1. Ca₄AgZn₃ (Pmm2): r2SCAN interband contribution to ε_2 at 3 eV 3.2, interband contribution to ε_2 at 5 eV 3.1
2. Ti2Pd4Zn3 (C2/m): r2SCAN interband contribution to ε_2 at 0.5 eV 42, interband contribution to ε_2 at 0.75 eV 44, interband contribution to ε_2 at 1 eV 37, interband contribution to ε_2 at 1.25 eV 38, interband contribution to ε_2 at 1.5 eV 31, interband contribution to ε_2 at 2 eV 24